Ru in place of one Al atom in the top plane of the Al/Ru-terminated RuAl(110) surface was studied in RPBE on rescaled rev-vdW-DF2 geometries (remark: the same calculation in rev-vdW-DF2 missed its lab check on pure metals; reference state: magnetic, but relaxed without spin), where its segregation energy relative to the equivalent site 4.2 Å below the surface (negative if this site is favored) equals -0.09 eV.

An interstitial Cu atom at a (6,2) stacking fault (double Shockley type) on the (0001) plane of SiC in No. 186 (4H polytype, Zhdanov numbers counted towards the Si face, charge +1) was studied in PBEsol on rescaled r2SCAN geometries (VASP) (remark: not checked against measurements; the roomier sites of the hexagonal layers at the fault's edges weren't tried; uncertain by about 0.01 eV from the potential step across the fault), where its segregation energy at the lowest site near the fault centre, negative if bound, from the lower-energy side of the polar fault equals 0.006 eV.

Within RPBE on rescaled rev-vdW-DF2 geometries, Nb at one Ti site 2.2 Å deep in the TiN(100) slab (remark: the same calculation in rev-vdW-DF2 missed its lab check on pure metals; run without spin, though it may be magnetic; reference state: run without spin, though it may be magnetic) is found to have a segregation energy relative to the equivalent site 4.2 Å below the surface (negative if this site is favored) of -0.02 eV.

O_Sb at the (111) intrinsic stacking fault in InSb in No. 216 (charge +1) was studied in PBEsol on rescaled r2SCAN geometries (VASP) (remark: not checked against measurements; the reference site may not be converged; uncertain by about 0.005 eV from the potential step across the fault), where its dopant segregation energy at the site closest to the fault plane, taken from the side of the polar fault with the lower dopant energy, negative values meaning segregation is favored equals -0.058 eV.

A vacant Ag site at the coherent twin boundary lying on the (111) plane in Ag in No. 225 was studied in r2SCAN (VASP) (remark: not checked against measurements), where its E_seg at the site nearest the fault plane, negative for binding equals -0.001 eV.

Within HSE06 on r2SCAN geometries (VASP), Al substituting for Cd at the I2 intrinsic stacking fault on (0001) in CdSe in No. 186 (charge +1) (remark: not checked against measurements; uncertain by about 0.01 eV from the potential step across the fault) is found to have a dopant segregation energy at the site closest to the fault plane, taken from the side of the polar fault with the lower dopant energy, negative values meaning segregation is favored of 0.024 eV and a dopant segregation energy at the most favorable site near the fault, taken from the side of the polar fault with the lower dopant energy, negative values meaning segregation is favored of -0.005 eV.

substitutional As on the Ti site 1.3 Å below the Si-terminated C49-TiSi2(021) surface (axes a < c < b, As relaxes off the site) was studied in BEEF-vdW on rescaled rev-vdW-DF2 geometries (remark: the same calculation in rev-vdW-DF2 missed its lab check on pure metals; the real surface would probably be partly covered by its own adatoms; metastable, as the impurity lies lower away from the site; reference state: metastable, as a structure with a displaced host atom lies lower), where its segregation energy relative to the equivalent site 4.5 Å below the surface (negative if this site is favored) equals -2.11 eV.

Within rev-vdW-DF2, Nb in place of one Si atom in the top plane of the Si-terminated IrSi(011) surface (axes b < a < c) (remark: this method missed its lab check on pure metals; reference state: a whole plane shifted sideways, so it may depend on the slab's size) is found to have a segregation energy relative to the equivalent site 4.5 Å below the surface (negative if this site is favored) of 0.25 eV.

S substituting for Hf at the I2 intrinsic stacking fault on (0001) in Hf in No. 194 was studied in PBEsol on r2SCAN geometries (remark: not checked against measurements; the defect leaves one of the sites that were tried; a lower structure may be missing), where its E_seg at the site nearest the fault plane, negative for binding equals -0.730 eV.

Within PBEsol on rescaled r2SCAN geometries (VASP), Zn_Au at the (111) CTB in Au in No. 225 (remark: not checked against measurements) is found to have an E_seg at the site nearest the fault plane, negative for binding of -0.015 eV.

Rh substituting for one Si atom at a depth of 0.6 Å in Co/Si-terminated CoSi(100) was studied in RPBE on rescaled rev-vdW-DF2 geometries (remark: the same calculation in rev-vdW-DF2 missed its lab check on pure metals), where its segregation energy relative to the equivalent site 4.4 Å below the surface (negative if this site is favored) equals -0.54 eV.

Ge_Pt at the (111) intrinsic stacking fault in Pt in No. 225 was studied in RPBE on r2SCAN geometries (remark: not checked against measurements), where its E_seg at the site nearest the fault plane, negative for binding equals -0.068 eV.